Simulation summary

When the reaction H* + H* → H2(g) (recombinative desorption) at neighbouring atoms of two dimers in one row (Si-H and Si-H) on H-covered Si(001)-2×1, with one Ge atom just under the site (2.36 nm² cell) is calculated with r2SCAN+rVV10, the zero-point correction to the activation barrier is -0.10 eV and the zero-point correction to the reaction energy (to the separated products) is -0.16 eV. When the reaction CHOH* → CH* + OH* on Al-terminated Al3Ta(110) is calculated with r2SCAN+rVV10//rev-vdW-DF2 (remark: the same calculation in rev-vdW-DF2 missed its lab check), the activation barrier from the adsorbed reactant is 0.07 eV. We ran r2SCAN-D4/SMD//B3LYP-D4 with no outer waters on the substitution step from [B(OH)4]⁻ to [B(C2H4NO2)(OH)3]⁻ in water (C2H5NO2 consumed, H2O released) (ligand, in any protonation state: glycinate) (remark: not checked against measurements, and ωB97M-V/SMD's mean absolute error on binding constants is 8.1 log units) and found that its log10 of the equilibrium constant at 25 °C is 0.3. We ran r²SCAN on slip by 1/3[-1-123] on the (11-22) plane in InN (P63mc, No. 186) (glide plane in the 1.14 Å interlayer gap) and found that its slip vector length is 6.732 Å. When a Fe dopant on a Hf site (Fe_Hf) in baddeleyite-type HfO2 (N↑ − N↓ equivalent to 5 μB at q = -1 and 4 μB at q = -2) is calculated with HSE (remark: such barriers missed their lab check, and real ones can be far lower), the Marcus capture barrier (electron capture at charge -1) is 0.39 eV. When the ligand transfer O* + MoF6 → O-MoF5* + F*, which hands F to a top Ga atom (originally bonded to 3 O) on bare (010) surface of β-Ga2O3 (periodic surface cell, 1.37 nm² in area) is calculated with rev-vdW-DF2//r2SCAN+rVV10 (remark: not checked against measurements; other bonds change too; the surface is metastable, as it has a lower form), the reaction energy (from the separated reactants to the product, at the best site found) is -2.85 eV. We ran HISS on one extra H2O molecule (intact or dissociated into two OH groups) in amorphous In-Ga-Zn-O (In:Ga:Zn = 1:2:1) (mean over sites next to voids) (remark: a learned potential made the glass; not checked against measurements, and a related check on crystals missed) and found that its energy as two hydroxyls less that as the whole molecule is -0.53 eV. We ran r2SCAN+rVV10 on Zn-Si co-doped wurtzite Al0.67Sc0.33N with 4.17% Zn and 4.17% Si on the cation sites (zero stress, one Al28Sc16Si2Zn2N48 special quasirandom structure (SQS), single-domain) and found that its clamped-ion piezoelectric constant e33 is -0.55 C/m², its internal-strain part of the piezoelectric constant e33 is 3.04 C/m² and its clamped-ion elastic constant C33 is 369 GPa. We ran LAK + Landauer transport on CsCl-structured NiAl(110) on both sides of 12.1 Cl atoms per square nanometre (bottom layer named first, in-plane close-packed directions parallel) (remark: the same calculation in r2SCAN missed its lab check on sharp joins of pure metals; an idealized interface; a lower structure may exist) and found that its specific resistance is 83.6 fΩ m², its mean electron reflection probability is 98.8 % and its Landauer conductance per area is 0.01183 ×10¹⁵ S/m². When MoF6* dissociation to MoF5* + F* at the (111) surface of molybdenum is calculated with r2SCAN+rVV10//rev-vdW-DF2 (remark: this method puts whole depositions too far uphill), the reaction energy (each species adsorbed separately) is -2.43 eV. When a single gas-phase pair of neutral H and Cd atoms (lowest-lying state found, measured from the free-atom dissociation limit) is calculated with scalar-relativistic CCSD(T) (remark: not checked against measurements), the interaction energy (0.25 Å apart) is 633.3 eV, the interaction energy (0.3 Å apart) is 431.8 eV, the interaction energy (0.35 Å apart) is 300.5 eV, the interaction energy (0.4 Å apart) is 212.2 eV, the interaction energy (0.45 Å apart) is 152.1 eV and the interaction energy (0.5 Å apart) is 110.8 eV. When one CH4 molecule in OSG network (SiCOH) of composition Si32C16O48H32 whose bridging units are 25% CH2 is calculated with r2SCAN on r2SCAN+rVV10 geometries (remark: not checked against measurements; the glass is a bond-switching model), the solution energy at the lowest site (from the free gas, negative if bound, median over 5 cells) is -0.11 eV.